Calculated properties

- intermetallic IrMn7 in No. 225: MVS (remark: doubtful: the cells may be in different spin or electronic states, so their differences needn't come from the stated change) density of states within about 0.2 eV of the Fermi level 1.304 states/eV per atom, spin polarisation near the Fermi level 9.72 %, largest spin moment on one atom 1.995 μB
- Cd3In2Al in Cmmm: HSE06 density of states within about 0.2 eV of the Fermi level 0.371 states/eV per atom
- SrCaPt4Sb4 (strontium calcium platinum antimonide) in No. 99, ε_biax = +1.5% in the (001) plane: PBEsol (remark: doubtful) density of states within about 0.2 eV of the Fermi level 0.507 states/eV per atom, energy relative to the unstrained cell 2.589 meV/atom
- intermetallic Ni5Al3 in No. 65: SG4 density of states within about 0.2 eV of the Fermi level 0.478 states/eV per atom
- Hf4ZnGaN2 (hafnium zinc gallium nitride) in No. 187: mBEEF density of states within about 0.2 eV of the Fermi level 0.297 states/eV per atom
- intermetallic Nb2Al in No. 139: OFR2 density of states within about 0.2 eV of the Fermi level 1.068 states/eV per atom, mean Fermi velocity 2.668 10⁵ m/s
- intermetallic Sc2Fe2CoAl in No. 12, ε_biax = +2% in the (100) plane: PBEsol density of states within about 0.2 eV of the Fermi level 0.799 states/eV per atom, spin polarisation near the Fermi level -13.62 %, largest spin moment on one atom 1.639 μB, energy relative to the unstrained cell 5.900 meV/atom, mean in-plane stress, positive in tension 3.220 GPa
- intermetallic NiAgPd2Al2 in No. 156: PBEsol+SOC density of states within about 0.2 eV of the Fermi level 0.430 states/eV per atom